Computed values

Calculations on the (211) face of Ca<sub>4</sub>Nb<sub>6</sub>O<sub>19</sub> (I23, No. 197) with band alignment (HSE06, as a correction to r2SCAN+rVV10) (remark: from the mean of two faces 0.3 eV apart; the crystal distorts in a learned potential) yield a lowest energy barrier for charge injection from rutile-phase TiO<sub>2</sub> with the HSE06 hybrid functional of -0.53 eV, a HSE06 valence band offset E<sub>v</sub>(rutile TiO<sub>2</sub>) − E<sub>v</sub>(material) of -0.53 eV and a ΔE<sub>c</sub> vs rutile TiO<sub>2</sub> (HSE06, most stable face) of 0.67 eV.